DFT results

| formula | case | functional | remark | lowest Hirshfeld atomic spin density among the F atoms | maximum Hirshfeld net spin (α − β) at any one fluorine centre |
|---|---|---|---|---|---|
| gaseous WH2F3 | name: trifluorodihydridotungsten | ωB97X-D3(BJ) | - | 0.00 | 0.08 |
| gaseous Si(GeH3)F3⁻ | doublet, anion of: trifluoro(germyl)silane | ωB97X-D3(BJ) | - | 0.02 | 0.08 |
| gaseous Si(tBu)F3⁻ | doublet, anion of: (tert-butyl)trifluorosilane | ωB97X-D3(BJ) | the ion is at best metastable | 0.02 | 0.11 |
| gaseous F3NO⁻ | doublet, anion of: trifluoramine oxide | ωB97X-D3(BJ) | - | 0.32 | 0.33 |